transition-state theory on optB88-vdW//r2SCAN+rVV10 run on clean Cu(111) surface, reaction RuO4 → RuO3* + O* at a full inhibitor layer of isopropanol (bound by iPrOH → C3H7O* + ½ H2; 3.4 per nm²), supercell area 1.48 nm², p_gas = 10 Pa (remark: not checked against measurements; the inhibitors move aside, over an unknown barrier; the product can fall back, so it assumes a further step that takes 1 s; with estimated vibrations) finished: log10 of the net turnover frequency in s⁻¹ at 150 °C, neglecting competing reactions = -2.8, log10 of the net turnover frequency in s⁻¹ at 250 °C, neglecting competing reactions = -2.2, log10 of the net turnover frequency in s⁻¹ at 350 °C, neglecting competing reactions = -1.7
transition-state theory on optB88-vdW//r2SCAN+rVV10 run on bare TiN(100), reaction [C6H5N]H* + Y(MeCp)3 → [C6H5N]Y(MeCp)2* + MeCpH (Y(MeCp)3 = tris(methylcyclopentadienyl)yttrium) at a full inhibitor layer of aniline (bound by aniline → C6H6N* + ½ H2; 4.5 per nm²), 1.78 nm² cell, gas at 10 Pa (remark: not checked against measurements; from a constrained structure, not a true saddle; the final products' energy is unknown; with estimated vibrations) finished: log10 of the net turnover frequency in s⁻¹ at 150 °C, neglecting competing reactions = -57.9, log10 of the net turnover frequency in s⁻¹ at 250 °C, neglecting competing reactions = -47.1, log10 of the net turnover frequency in s⁻¹ at 350 °C, neglecting competing reactions = -39.7
r2SCAN+rVV10 run on clean W(110) surface, H2O adsorbed on a full inhibitor layer of ethanethiol (bound by EtSH → C2H5S* + ½ H2; 6.1 per nm²), 1.48 nm² of surface per supercell finished: difference in cell dipole moment, after minus before adsorption (positive if its positive end points outward) = 0.11 e Å, work function change upon adsorption = -0.14 eV, ZPE correction to the adsorption energy = 0.03 eV, ΔS_ads^harm at 250 °C, 1 bar = -78 J/(mol K)
transition-state theory on rev-vdW-DF2//r2SCAN+rVV10 run on amorphous HfO₂ with 6.7 OH/nm², reaction O-H* + Hf(NEtMe)4 → O-Hf(NEtMe)3* + HNEtMe (Hf(NEtMe)4 = tetrakis(ethylmethylamido)hafnium) at a full inhibitor layer of ethanol (bound by EtOH + OH* → C2H5O* + H2O; 5.9 per nm²), less one molecule per cell,, supercell area 1.19 nm², p_gas = 10 Pa (remark: not checked against measurements; crowded by its periodic images; one patch of a glass that a learned potential made; with estimated vibrations) finished: log10 k_fwd (k_fwd in s⁻¹, adsorbed reactant) at 250 °C = -14.1
transition-state theory on HSE06-D3(BJ)//r2SCAN+rVV10 run on amorphous SiO₂ with 4.1 OH/nm², reaction O-[C3H9Si]* + Al(iBu)3 → O-Al(iBu)2* + [C3H9Si]iBu (Al(iBu)3 = triisobutylaluminium) at a full inhibitor layer of (dimethylamino)trimethylsilane (bound by SiMe3(NMe2) + H* → SiC3H9* + C2H7N; 2.8 per nm²), supercell area 1.45 nm², p_gas = 10 Pa (remark: not checked against measurements; from a constrained structure, not a true saddle; one patch of a glass that a learned potential made; the slab has a lower form; with estimated vibrations) finished: log10 k_fwd (k_fwd in s⁻¹, adsorbed reactant) at 250 °C = -11.6
rev-vdW-DF2//r2SCAN+rVV10 run on amorphous MoO₃ slab with a surface OH density of 4.1 per nm², modeling the native oxide on molybdenum, reaction Hf(MeCp)2Me2 → C14H19Hf* + H* (by C-H scission; Hf(MeCp)2Me2 = dimethylbis(methylcyclopentadienyl)hafnium), 1.46 nm² of surface per supercell (remark: r2SCAN+rVV10 missed its lab check on barriers; a higher saddle may lie on the way; an unconfirmed saddle; one patch of a glass that a learned potential made) finished: E_a from the adsorbed state = 1.58 eV, apparent activation energy relative to the separated reactants = 0.78 eV
transition-state theory on r2SCAN+rVV10 run on clean Ru(0001) surface, reaction Hf(NMe2)4 → Hf(NMe2)3* + NMe2* (Hf(NMe2)4 = tetrakis(dimethylamido)hafnium) at a full inhibitor layer of 1,3-diisopropylimidazol-2-ylidene (bound by IiPr → C9H15N2* + ½ H2; 1.9 per nm²), supercell area 1.57 nm², p_gas = 10 Pa (remark: not checked against measurements; from a constrained structure, not a true saddle; the final products' energy is unknown; with estimated vibrations) finished: log10 of the net turnover frequency in s⁻¹ at 150 °C, neglecting competing reactions = -52.5, log10 of the net turnover frequency in s⁻¹ at 250 °C, neglecting competing reactions = -43.8, log10 of the net turnover frequency in s⁻¹ at 350 °C, neglecting competing reactions = -37.8
optB88-vdW//r2SCAN+rVV10 run on hydroxylated monoclinic ZrO2(-111), with 4.5 bridging OH per nm², reaction O-H* + Ru(cymene)(chd) → O-Ru(cymene)(chd·H)* (Ru(cymene)(chd) = (1,3-cyclohexadiene)(p-cymene)ruthenium), 1.33 nm² cell (remark: r2SCAN+rVV10 missed its lab check on barriers; a lower path may exist; the saddle may be that of another motion) finished: E_a from the adsorbed state = 1.01 eV, apparent activation energy relative to the separated reactants = -0.29 eV
r2SCAN+rVV10 run on clean Co(0001) surface, reaction [C4H9O3P]H* + MoCl5 → [C4H9O3P]MoCl4* + HCl at a full inhibitor layer of butylphosphonic acid (bound by BuPO3H2 → PC4H10O3* + ½ H2; 5.4 per nm²), less one molecule per cell,, 1.47 nm² of surface per supercell finished: net Bader charge of the reacting O atom at the TS = -1.49 e, net Bader charge of the reacting H atom at the TS = 0.43 e, net Bader charge of the reacting Mo atom at the TS = 1.72 e, net Bader charge of the reacting Cl atom at the TS = -0.41 e